With DFT (r2SCAN), we obtain for CuPt-ordered GaAlAs2 an aggregate compressional wave velocity VP of 5.497 km s⁻¹, a S-wave velocity of the polycrystalline material of 3.199 km s⁻¹ and a θD^el of 372.5 K.
With PET-OMAD-S (machine-learned potential), we obtain for In2Bi intermetallic (space group P63/mmc) a formation energy per atom of 0.00 eV/atom.
Calculations on Mg3PAs (space group Pmm2) (+1% (001) biaxial strain) with DFT (r2SCAN) yield an E(ε) − E(0) of 1.682 meV/atom and an average in-plane stress (σxx + σyy)/2 (tensile > 0) of 1.204 GPa.
Calculations on GeSn3Si2N8 (space group C2) (-1.5% (001) biaxial strain) with DFT (PBEsol) yield an a-axis length of 9.614 angstrom, a cell parameter along the b axis of 7.032 angstrom, a c-axis length of 6.769 angstrom, a D_calc of 5.892 g/cm³, an average nearest-neighbor distance ⟨dNN⟩ of 1.810 angstrom and a smallest first-neighbour distance of tin of 2.009 angstrom.
Calculations on the cobalt niobium sulfide CoNbS4 (space group P-6m2) with PBE+D3(BJ) yield a V/N of 17.1 A^3/atom.
Calculations on Cd2SeTe (space group P3m1) (-0.5% (11-20) biaxial strain) with DFT (LDA) yield a V/N of 30.0 A^3/atom.
Calculations on the yttrium scandium indium nitride YSc2InN4 (space group P4mm) (at 7.5 GPa) with GW (G₀W₀@PBE) yield a theoretical direct band gap of 1.124 eV.
With DFT (r2SCAN), we obtain for epsilon-ZrH2 a density of electronic states g(E) within roughly 0.2 eV on either side of the Fermi level of 0.199 states/eV per atom and a mean magnitude of the group velocity on the Fermi surface of 4.509 10⁵ m/s.
With rigid-ion Morse (force field), we obtain for Sn2GeSiO8 (space group Pmmm) (remark: without LO-TO splitting) a top zone-centre optical mode of 964 cm⁻¹.
With revPBE, we obtain for Au2In2Bi intermetallic (space group P3m1) (remark: doubtful: it includes the strain energy of another functional's geometry) a formation energy per atom of -0.13 eV/atom.
Calculations on a 2D form of BN with PW91 yield a theoretical band gap of 4.67 eV.
With DFT (PBE), we obtain for the hafnium zirconium sulfide HfZrS4 (space group Pmmn) a V/N of 20.7 A^3/atom.
Calculations on the titanium niobium silicide TiNbSi4 (space group F222) with DFT (PBE) yield a D_calc of 4.847 g/cm³, an average nearest-neighbor distance ⟨dNN⟩ of 2.552 angstrom, an a-axis length of 4.819 angstrom, a cell parameter along the b axis of 8.332 angstrom, a c-axis length of 8.639 angstrom and a mean distance between the niobium site and the 10 closest atoms of 2.707 angstrom.
Calculations on MgGeO3 (space group R32) ((11-20) biaxial strain, ε∥ = +1.6%, ε⊥ = 0) with DFT (PBE) yield an electron band mass of 0.28 m_e.
With DFT (r2SCAN), we obtain for AuBSe2 (space group P3m1) a density of electronic states g(E) within roughly 0.2 eV on either side of the Fermi level of 0.271 states/eV per atom.
With DFT (PBEsol), we obtain for SnSiO4 (space group P21/c) a V/N of 9.8 A^3/atom.
Calculations on the cadmium silver gallium oxide Cd4AgGaO6 (space group P2/m) with DFT (PBEsol) (remark: doubtful) yield a density of electronic states g(E) within roughly 0.4 eV on either side of the Fermi level of 0.122 states/eV per atom.
Calculations on CoNiCu intermetallic (space group P3m1) with DFT (PBE) yield a V/N of 11.2 A^3/atom.
With PET-MAD-S 1.6 (machine-learned potential), we obtain for CuAu-ordered GaAlN2 (space group P-4m2) an E − E(Cm) of 4.37 meV/atom.
Calculations on cubic LaAlO3 (space group Pm-3m) with DFT (PBE) (remark: doubtful: it includes the strain energy of another functional's geometry) yield a formation energy per atom of -3.23 eV/atom. Experiment gives LaAlO3 (perovskite, R-3c) a formation enthalpy of -1801.6 kJ/mol (298 K).
With PBEsol+D3(BJ), we obtain for wurtzite CdTe (space group P63mc) (started as Cmc21) a θD^el of 145.5 K. As measured, CdTe (cubic, F-43m) has a Debye temperature of 160 K.
Calculations on TaSi (space group P63/mmc) (at 1.5 GPa) with DFT (PBE) yield a V/N of 20.7 A^3/atom.
Calculations on V4CN3 (space group P3m1) (under uniaxial strain of -1.5% in the [11-20] direction) with MACE-MPA-0 (machine-learned potential) (remark: doubtful: it relaxed to a cell whose proportions differ from the given one's by over 8%) yield a V/N of 10.8 A^3/atom.
Calculations on the strontium iron nickel oxide Sr2FeNiO6 (space group P4/mmm) (+3.38% [001]/[100] shear strain) with rSCAN (remark: doubtful) yield a spin polarization P close to the Fermi level of 4.98 %.
With PET-OMAD-S (machine-learned potential), we obtain for the zirconium tungsten oxide ZrWO5 (space group I4mm) a V/N of 19.5 A^3/atom.
Calculations on Sr2Ta2Ir4Ga intermetallic (space group C2/m) with WC yield a density of electronic states g(E) within roughly 0.2 eV on either side of the Fermi level of 0.507 states/eV per atom.
Calculations on NiW3 intermetallic (space group Fm-3m) with MACE-MPA-0 (machine-learned potential) yield a lowest zone-center optical phonon frequency (negative if imaginary) of 99.53 cm⁻¹.
With r2SCAN+SOC, we obtain for the tin arsenide Sn3As4 (space group P-43m) an incompressibility of 43 GPa.
With revTPSS, we obtain for the scandium selenide Sc2Se3 (space group Pnma) (+1% (100) biaxial strain) an electron band mass of 0.73 m_e.
With DFT (PBE), we obtain for the copper barium fluoride CuBaF3 (space group Pm-3m) a formation energy per atom of -2.52 eV/atom.
Calculations on the scandium gallium aluminum nitride ScGa2AlN4 (space group P3m1) with WC yield a V/N of 12.1 A^3/atom.
With DFT (PBE), we obtain for GeSi4C4Sn (space group Imm2) (+1% (001) biaxial strain) an a-axis length of 3.159 angstrom, a cell parameter along the b axis of 18.19 angstrom, a c-axis length of 4.616 angstrom, a D_calc of 4.402 g/cm³, an average nearest-neighbor distance ⟨dNN⟩ of 2.000 angstrom and a smallest first-neighbour distance of silicon of 1.883 angstrom.